DFT results

peroxide-type STH defect (q = +2) in a-InGaZnO4 (low density, 5.24 g cm⁻³), on atoms within a few angstroms of one oxygen site at the valence band top, originally bonded to gallium at 1.88 Å, zinc at 1.90 Å and indium at 2.06 Å | r2SCAN (remark: a learned potential made the glass; not checked against measurements, and a related check on crystals missed; a single hole may be bound too weakly; one site in one model; the holes would rather be in the valence band) | U_eff: 0.14 eV
single N-for-O substitution in an amorphous oxide with cation composition In:Ga:Zn = 2:1:2, O site, d(O–Zn) = 1.93, 1.93 Å and d(O–In) = 2.16, 2.22 Å in the pristine structure | HSE06 (remark: a learned potential made the glass; not checked against measurements, and a related check on crystals missed; a single hole may be bound too weakly; one site in one model) | U_eff: -0.14 eV
C-for-Si substitution in the near-interface region of the SiO2/4H-SiC(1-100) stack, 1.1 Å into the 4H-SiC from interface 1, at a site bonded to 3 C + 1 O | HISS (remark: one site in one model; the same calculation in HSE06 missed its lab check) | effective correlation energy U_eff at charge state 0: 3.89 eV | effective correlation energy U_eff at charge state -1: -0.20 eV
interstitial H near the a-HfO2/a-InGaZn4O7 interface, site in a-HfO2 at 5.8 Å from interface no. 2, bound to 1 O in the +1 state and to 2 Hf in the -1 state | TASK (remark: one site in one model; its depth differs with its charge; the same calculation in HSE06 missed its lab check) | effective correlation energy U_eff at charge state 0: -3.98 eV